DFT results

otherwise H-covered Si(001) with a (2×1) reconstruction, reaction Si2H6(g) → SiH3* + SiH3* (dissociative adsorption) at neighbouring atoms of two dimers in one row (bare Ge and bare Ge), 2.36 nm² slab cell / transition-state theory on r²SCAN+rVV10 (remark: this method missed its lab check on barriers) / log10 of the rate of crossing the barrier in s⁻¹ (from the gas at 1 Torr, per free site, 400 °C) 1.8 / log10 of the rate of crossing the barrier in s⁻¹ (from the gas at 1 Torr, per free site, 600 °C) 1.8 / log10 of the rate of crossing the barrier in s⁻¹ (from the gas at 1 Torr, per free site, 800 °C) 1.8 / log10 of the rate of crossing the barrier in s⁻¹ (from the gas at 1 Torr, per free site, 1000 °C) 1.9 / log10 of the rate constant of crossing the barrier in s⁻¹ (from the adsorbed state, 400 °C) 9.1 / log10 of the rate constant of crossing the barrier in s⁻¹ (from the adsorbed state, 600 °C) 9.6
otherwise Br-covered Si(001) with a (2×1) reconstruction, reaction PH3(g) → PH2* + H* (dissociative adsorption) at the two atoms of one dimer (bare Si and bare Si), 2.36 nm² slab cell / transition-state theory on rev-vdW-DF2//r²SCAN+rVV10 (remark: r2SCAN+rVV10 missed its lab check on barriers) / log10 of the rate of crossing the barrier in s⁻¹ (from the gas at 1 Torr, per free site, 1000 °C) 4.7 / log10 of the rate constant of crossing the barrier in s⁻¹ (from the adsorbed state, 400 °C) 8.4 / log10 of the rate constant of crossing the barrier in s⁻¹ (from the adsorbed state, 600 °C) 9.4 / log10 of the rate constant of crossing the barrier in s⁻¹ (from the adsorbed state, 800 °C) 10.0 / log10 of the rate constant of crossing the barrier in s⁻¹ (from the adsorbed state, 1000 °C) 10.4
α-cristobalite SiO₂(101) surface with a single-silanol density of 4.9 nm⁻², reaction O-Co(C5H5)* + H2O → O-Co(OH)* + CpH (co-reactant's ligand exchange; following O-H* + CoCp2 → O-Co(C5H5)* + CpH; the grafted Co is bonded to one O and one OH of the surface), 1.63 nm² slab cell / transition-state theory on rev-vdW-DF2//r²SCAN+rVV10 (remark: r2SCAN+rVV10 missed its lab check on barriers; a spin crossing wasn't calculated; the products lie above the transition state; the reference surface isn't in its lowest form; the reference surface relaxed to a lower form) / log10 of the rate of crossing the barrier in s⁻¹ (from the gas at 1 Torr, per free site, 300 °C) -1.2 / log10 of the rate of crossing the barrier in s⁻¹ (from the gas at 1 Torr, per free site, 400 °C) -0.7
hydroxylated m-HfO₂(1̄11), OH_t = 2.3 nm⁻² and OH_br = 2.3 nm⁻² (t = terminal, br = bridging), reaction O-Hf(NEtMe)3* + H2O → O-Hf(NEtMe)2(OH)* + HNEtMe (co-reactant's ligand exchange; following O-H* + Hf(NEtMe)4 → O-Hf(NEtMe)3* + HNEtMe; the grafted Hf is bonded to two O of the surface), 1.31 nm² slab cell / transition-state theory on HSE06-D3(BJ)//r²SCAN+rVV10 (remark: r2SCAN+rVV10 missed its lab check on barriers; a higher saddle may lie on the way; the barrier may be largely the molecule's release from another site) / log10 of the rate of crossing the barrier in s⁻¹ (from the gas at 1 Torr, per free site, 300 °C) 1.4 / log10 of the rate of crossing the barrier in s⁻¹ (from the gas at 1 Torr, per free site, 400 °C) 1.4 / log10 of the rate constant of crossing the barrier in s⁻¹ (from the adsorbed state, 100 °C) -3.0 / log10 of the rate constant of crossing the barrier in s⁻¹ (from the adsorbed state, 200 °C) 0.3 / log10 of the rate constant of crossing the barrier in s⁻¹ (from the adsorbed state, 300 °C) 2.5 / log10 of the rate constant of crossing the barrier in s⁻¹ (from the adsorbed state, 400 °C) 4.1
clean germanium (001) surface with a 2×1 reconstruction, reaction SiHCl3(g) → SiCl3* + H* (dissociative adsorption) at the two atoms of one dimer (bare Ge and bare Ge), 2.56 nm² slab cell / transition-state theory on r²SCAN+rVV10 (remark: this method missed its lab check on barriers) / log10 of the rate of crossing the barrier in s⁻¹ (from the gas at 1 Torr, per free site, 300 °C) -0.2 / log10 of the rate of crossing the barrier in s⁻¹ (from the gas at 1 Torr, per free site, 400 °C) 0.0 / log10 of the rate of crossing the barrier in s⁻¹ (from the gas at 1 Torr, per free site, 500 °C) 0.2 / log10 of the rate constant of crossing the barrier in s⁻¹ (from the adsorbed state, 300 °C) 7.2 / log10 of the rate constant of crossing the barrier in s⁻¹ (from the adsorbed state, 400 °C) 7.9 / log10 of the rate constant of crossing the barrier in s⁻¹ (from the adsorbed state, 500 °C) 8.5
clean Ti(0001) slab, etch step CF4(g) → CF3 (on 3 Ti) + F (on 3 Ti) (CF4 breaking its C-F bond), lateral cell area of 1.19 nm² / transition-state theory on rev-vdW-DF2//r²SCAN+rVV10 (remark: not checked against measurements; its electronic state is in doubt; r2SCAN+rVV10's magnetism here may be an artefact) / log10 of the rate of crossing the barrier in s⁻¹ (from the gas at 1 Torr, per free site, 25 °C) -4.9 / log10 of the rate of crossing the barrier in s⁻¹ (from the gas at 1 Torr, per free site, 250 °C) -1.3 / log10 of the rate of crossing the barrier in s⁻¹ (from the gas at 1 Torr, per free site, 600 °C) 0.8 / log10 of the rate constant of crossing the barrier in s⁻¹ (from the adsorbed state, 25 °C) 3.5
clean Si₀.₇₅Ge₀.₂₅(001) surface with (2×1) periodicity, reaction SiH2Cl2(g) → SiHCl2* + H* (dissociative adsorption) at the two atoms of one dimer (bare Si and bare Si), 2.41 nm² slab cell / transition-state theory on rev-vdW-DF2//r²SCAN+rVV10 (remark: r2SCAN+rVV10 missed its lab check on barriers; one random arrangement of the alloy) / log10 of the rate of crossing the barrier in s⁻¹ (from the gas at 1 Torr, per free site, 400 °C) 1.8 / log10 of the rate of crossing the barrier in s⁻¹ (from the gas at 1 Torr, per free site, 600 °C) 1.7 / log10 of the rate of crossing the barrier in s⁻¹ (from the gas at 1 Torr, per free site, 800 °C) 1.7 / log10 of the rate of crossing the barrier in s⁻¹ (from the gas at 1 Torr, per free site, 1000 °C) 1.8 / log10 of the rate constant of crossing the barrier in s⁻¹ (from the adsorbed state, 400 °C) 9.5 / log10 of the rate constant of crossing the barrier in s⁻¹ (from the adsorbed state, 600 °C) 9.9
β-Si₃N₄(0001) terminated with 6.0 NH₂/nm² and 6.0 NH/nm², etch step (*N)Si(OH)3 + H2O(g) → *NH + Si(OH)4(g) (H2O breaking the last Si-N back bond; once the site has reacted with 2 H2O), lateral cell area of 1.50 nm² / transition-state theory on ωB97M-V//r²SCAN+rVV10 (remark: r2SCAN+rVV10 missed its lab check on barriers) / log10 of the rate of crossing the barrier in s⁻¹ (from the gas at 1 Torr, per free site, 25 °C) -19.3 / log10 of the rate of crossing the barrier in s⁻¹ (from the gas at 1 Torr, per free site, 250 °C) -10.3 / log10 of the rate of crossing the barrier in s⁻¹ (from the gas at 1 Torr, per free site, 600 °C) -5.3 / log10 of the rate constant of crossing the barrier in s⁻¹ (from the adsorbed state, 25 °C) -16.9 / log10 of the rate constant of crossing the barrier in s⁻¹ (from the adsorbed state, 250 °C) -4.4 / log10 of the rate constant of crossing the barrier in s⁻¹ (from the adsorbed state, 600 °C) 2.2
4H-polytype SiC(0001) otherwise covered by H, reaction SiCl2(g) + CH3* → CH2(SiHCl2)* (insertion in a surface bond) at a surface Si atom, neighbouring Si capped by H, 0.98 nm² simulation cell / transition-state theory on rev-vdW-DF2//r²SCAN+rVV10 (remark: not checked against measurements) / log10 of the rate of crossing the barrier in s⁻¹ (from the gas at 1 Torr, per free site, 1100 °C) -4.2 / log10 of the rate of crossing the barrier in s⁻¹ (from the gas at 1 Torr, per free site, 1350 °C) -3.2 / log10 of the rate of crossing the barrier in s⁻¹ (from the gas at 1 Torr, per free site, 1600 °C) -2.4
H/Si(001)-(2×1) with one subsurface P atom under the active site, reaction Si3H8(g) + H* → SiH3* + Si2H6(g) (exchange with a surface group; the molecule's Si atom gives one of its own H atoms to the leaving group, and takes the surface's) at a surface Si atom, 2.36 nm² slab cell / transition-state theory on RPBE//r²SCAN+rVV10 (remark: not checked against measurements; its electronic state is in doubt; other bonds change too) / log10 of the rate of crossing the barrier in s⁻¹ (from the gas at 1 Torr, per free site, 400 °C) -12.0 / log10 of the rate of crossing the barrier in s⁻¹ (from the gas at 1 Torr, per free site, 600 °C) -8.7 / log10 of the rate of crossing the barrier in s⁻¹ (from the gas at 1 Torr, per free site, 800 °C) -6.5 / log10 of the rate of crossing the barrier in s⁻¹ (from the gas at 1 Torr, per free site, 1000 °C) -5.0
clean (111) surface of Cu₂O, ligand transfer O* + SF4 → O-SF3* + F*, which hands F to a top Cu atom (originally bonded to 1 O), lateral cell area of 1.24 nm² / transition-state theory on rev-vdW-DF2//r²SCAN+rVV10 (remark: not checked against measurements; a barrierless path may exist; much of the barrier may be the way back from a partly reacted state) / log10 of the rate of crossing the barrier in s⁻¹ (from the gas at 1 Torr, per free site, 150 °C) 3.2 / log10 of the rate of crossing the barrier in s⁻¹ (from the gas at 1 Torr, per free site, 250 °C) 2.9 / log10 of the rate of crossing the barrier in s⁻¹ (from the gas at 1 Torr, per free site, 350 °C) 2.8 / log10 of the rate constant of crossing the barrier in s⁻¹ (from the adsorbed state, 150 °C) 4.9 / log10 of the rate constant of crossing the barrier in s⁻¹ (from the adsorbed state, 250 °C) 6.4 / log10 of the rate constant of crossing the barrier in s⁻¹ (from the adsorbed state, 350 °C) 7.4
anatase TiO₂(101) covered with 10.3 F per nm², ligand transfer F* + SiCl2(CH3)2 → Cl* + SiFCl(CH3)2, which hands Cl to a top Ti atom (originally bonded to 4 O and 2 F), lateral cell area of 1.16 nm² / transition-state theory on rev-vdW-DF2//r²SCAN+rVV10 (remark: r2SCAN+rVV10 missed its lab check on barriers) / log10 of the rate of crossing the barrier in s⁻¹ (from the gas at 1 Torr, per free site, 150 °C) -12.0 / log10 of the rate of crossing the barrier in s⁻¹ (from the gas at 1 Torr, per free site, 250 °C) -9.7 / log10 of the rate of crossing the barrier in s⁻¹ (from the gas at 1 Torr, per free site, 350 °C) -8.0 / log10 of the rate constant of crossing the barrier in s⁻¹ (from the adsorbed state, 150 °C) -3.2 / log10 of the rate constant of crossing the barrier in s⁻¹ (from the adsorbed state, 250 °C) -0.4 / log10 of the rate constant of crossing the barrier in s⁻¹ (from the adsorbed state, 350 °C) 1.6
β-ZrF₄(100) bearing one additional ZrF₄ unit, ligand transfer F* + SiHCl(CH3)2 → Cl* + SiHF(CH3)2, which hands Cl to the added Zr atom (originally bonded to 6 F), lateral cell area of 1.54 nm² / transition-state theory on r²SCAN+rVV10 (remark: this method missed its lab check on barriers; a lower path may exist) / log10 of the rate of crossing the barrier in s⁻¹ (from the gas at 1 Torr, per free site, 150 °C) -0.9 / log10 of the rate of crossing the barrier in s⁻¹ (from the gas at 1 Torr, per free site, 250 °C) -0.8 / log10 of the rate of crossing the barrier in s⁻¹ (from the gas at 1 Torr, per free site, 350 °C) -0.7 / log10 of the rate constant of crossing the barrier in s⁻¹ (from the adsorbed state, 150 °C) 4.0 / log10 of the rate constant of crossing the barrier in s⁻¹ (from the adsorbed state, 250 °C) 5.5 / log10 of the rate constant of crossing the barrier in s⁻¹ (from the adsorbed state, 350 °C) 6.5
clean germanium (001) surface with a 2×1 reconstruction, reaction SiH2Cl2(g) → SiHCl2* + H* (dissociative adsorption; SiHCl2 goes to the P atom and H to the Ge atom) at the two atoms of one dimer (bare Ge and bare P), 2.56 nm² slab cell / transition-state theory on RPBE//r²SCAN+rVV10 (remark: r2SCAN+rVV10 missed its lab check on barriers) / log10 of the rate of crossing the barrier in s⁻¹ (from the gas at 1 Torr, per free site, 300 °C) -4.0 / log10 of the rate of crossing the barrier in s⁻¹ (from the gas at 1 Torr, per free site, 400 °C) -3.3 / log10 of the rate of crossing the barrier in s⁻¹ (from the gas at 1 Torr, per free site, 500 °C) -2.8
AlN(0001) surface with three quarters of its outermost Al atoms capped by NH₂ and the remainder by NH₃, etch step *Al + *NH2 + HF(g) → *Al-F + NH3(g) (HF turning NH2 into NH3), periodic slab with a lateral area of 1.00 nm² / transition-state theory on rev-vdW-DF2//r²SCAN+rVV10 (remark: not checked against measurements; a higher saddle may lie on the way; the polar slab has an unscreened field; the saddle covers only a later part of the step) / log10 of the rate of crossing the barrier in s⁻¹ (from the gas at 1 Torr, per free site, 25 °C) -14.1 / log10 of the rate of crossing the barrier in s⁻¹ (from the gas at 1 Torr, per free site, 250 °C) -7.4 / log10 of the rate of crossing the barrier in s⁻¹ (from the gas at 1 Torr, per free site, 600 °C) -3.8 / log10 of the rate constant of crossing the barrier in s⁻¹ (from the start of the path, 25 °C) -16.4 / log10 of the rate constant of crossing the barrier in s⁻¹ (from the start of the path, 250 °C) -4.0 / log10 of the rate constant of crossing the barrier in s⁻¹ (from the start of the path, 600 °C) 2.6
(010)-oriented YF₃ surface, ligand transfer F* + SiCl2(CH3)2 → Cl* + SiFCl(CH3)2, which hands Cl to a top Y atom (originally bonded to 8 F), lateral cell area of 1.66 nm² / transition-state theory on r²SCAN+rVV10 (remark: this method missed its lab check on barriers; a higher saddle may lie on the way; the saddle covers only a later part of the step) / log10 of the rate of crossing the barrier in s⁻¹ (from the gas at 1 Torr, per free site, 150 °C) 0.0 / log10 of the rate of crossing the barrier in s⁻¹ (from the gas at 1 Torr, per free site, 250 °C) 0.1 / log10 of the rate of crossing the barrier in s⁻¹ (from the gas at 1 Torr, per free site, 350 °C) 0.2 / log10 of the rate constant of crossing the barrier in s⁻¹ (from the adsorbed state, 150 °C) 5.2 / log10 of the rate constant of crossing the barrier in s⁻¹ (from the adsorbed state, 250 °C) 6.5 / log10 of the rate constant of crossing the barrier in s⁻¹ (from the adsorbed state, 350 °C) 7.4
clean Si(001)-2×1, with one Ga atom just under the site, reaction PH3(g) → PH2* + H* (dissociative adsorption) at the two atoms of one dimer (bare Si and bare Si), 2.36 nm² cell / transition-state theory on HSE06-D3(BJ)//r²SCAN+rVV10 (remark: r2SCAN+rVV10 missed its lab check on barriers) / log10 of the rate of crossing the barrier in s⁻¹ (from the gas at 1 Torr, per free site, 1000 °C) 4.6
clean 2×1-reconstructed Si(001) surface with one Sb atom at the nearest like surface site to which the reaction site is not bonded, reaction SiH2Cl2(g) → SiHCl2* + H* (dissociative adsorption) at the two atoms of one dimer (bare Si and bare Si), 2.36 nm² slab cell / transition-state theory on HSE06-D3(BJ)//r²SCAN+rVV10 (remark: r2SCAN+rVV10 missed its lab check on barriers) / log10 of the rate of crossing the barrier in s⁻¹ (from the gas at 1 Torr, per free site, 400 °C) 3.6 / log10 of the rate of crossing the barrier in s⁻¹ (from the gas at 1 Torr, per free site, 600 °C) 3.1 / log10 of the rate of crossing the barrier in s⁻¹ (from the gas at 1 Torr, per free site, 800 °C) 2.9 / log10 of the rate of crossing the barrier in s⁻¹ (from the gas at 1 Torr, per free site, 1000 °C) 2.7 / log10 of the rate constant of crossing the barrier in s⁻¹ (from the adsorbed state, 400 °C) 10.8 / log10 of the rate constant of crossing the barrier in s⁻¹ (from the adsorbed state, 600 °C) 11.0
a-InGaZnO₄ surface, OH coverage 6.9 nm⁻², reaction O-SiH2I* + H2O → O-SiH2(OH)* + HI (co-reactant's ligand exchange; following O-H* + SiH2I2 → O-SiH2I* + HI; the grafted Si is bonded to one O of the surface), 1.16 nm² slab cell / transition-state theory on HSE06-D3(BJ)//r²SCAN+rVV10 (remark: r2SCAN+rVV10 missed its lab check on barriers; a higher saddle may lie on the way; a lower path may exist; one patch of a glass that a learned potential made; the products lie above the transition state) / log10 of the rate of crossing the barrier in s⁻¹ (from the gas at 1 Torr, per free site, 200 °C) 0.3 / log10 of the rate of crossing the barrier in s⁻¹ (from the gas at 1 Torr, per free site, 300 °C) 0.4 / log10 of the rate of crossing the barrier in s⁻¹ (from the gas at 1 Torr, per free site, 400 °C) 0.5 / log10 of the rate constant of crossing the barrier in s⁻¹ (from an intermediate, 100 °C) 1.0 / log10 of the rate constant of crossing the barrier in s⁻¹ (from an intermediate, 200 °C) 3.7 / log10 of the rate constant of crossing the barrier in s⁻¹ (from an intermediate, 300 °C) 5.4
fluorinated rutile SnO₂(110) (9.3 F/nm²), ligand transfer F* + AlCl(CH3)2 → CH3* + AlFCl(CH3), which hands CH3 to a top Sn atom (originally bonded to 5 O and 1 F), lateral cell area of 1.29 nm² / transition-state theory on HSE06-D3(BJ)//r²SCAN+rVV10 (remark: r2SCAN+rVV10 missed its lab check on barriers; a barrierless path may exist; a higher saddle may lie on the way; a lower path may exist; much of the barrier may be the way back from a partly reacted state; other bonds change too; sensitive to the slab's thickness; the path was followed in a higher electronic state) / log10 of the rate of crossing the barrier in s⁻¹ (from the gas at 1 Torr, per free site, 350 °C) -0.7